compound & space group & experimental value & functional & E_form [eV per atom] \\
\hline
wurtzite MgO & P63mc & MgO (Fm-3m): formation enthalpy -601.6 kJ/mol & SevenNet-l3i5 (machine-learned potential) & -2.62 \\
ZrPtSn & F-43m & - & DFT-r2SCAN & -1.16 \\